DFT results

crystal & system & theory & remark & result \\
\hline
bare Mo(110) versus amorphous TiO2 with 4.1 OH per nm² & initial uptake of MoCl5 after the inhibitor pyridine (100 Pa; a layer with a one-molecule gap in each cell wherever it stays), precursor at 10 Pa & transition-state theory on optB88-vdW//r²SCAN+rVV10 (no better than guessing on published processes) & r2SCAN+rVV10 missed its lab check on sticking probabilities; first steps on ideal surfaces, not a film's selectivity; one patch of a glass that a learned potential made; this approach missed its lab check on selectivity; uptake on Mo(110) may be too high & lg of the substrate-to-substrate uptake rate ratio, Mo(110) divided by TiO2, T = 250 °C 0.0; lg of the substrate-to-substrate uptake rate ratio, Mo(110) divided by TiO2, T = 400 °C 0.1 \\
gaseous NHBr2 & name: dibromoamine & ωB97M-V//ωB97X-D3(BJ) & - & VIE 9.85 eV \\
dissociative electron attachment to gas-phase IrF(CO)2 yielding F⁻ and Ir(CO)2 & - & B2GP-PLYP-D3(BJ)//ωB97X-D3(BJ) & not checked against measurements & thermodynamic threshold (T = 0 K) 1.38 eV \\
clean (110) surface of molybdenum & reaction CF3C2H4SH → C3H4F3S* + H* (by C-H scission), 1.12 nm² cell, gas at 10 Pa & transition-state theory on optB88-vdW//r²SCAN+rVV10 & r2SCAN+rVV10 missed its lab check on sticking probabilities; assumes that the H is carried off; with estimated vibrations & common logarithm of the net per-site reaction rate in s⁻¹ at 150 °C, competition from other reactions ignored 4.3; common logarithm of the net per-site reaction rate in s⁻¹ at 250 °C, competition from other reactions ignored 4.3; common logarithm of the net per-site reaction rate in s⁻¹ at 350 °C, competition from other reactions ignored 4.3; common logarithm of the net per-site reaction rate in s⁻¹ at 450 °C, competition from other reactions ignored 4.2 \\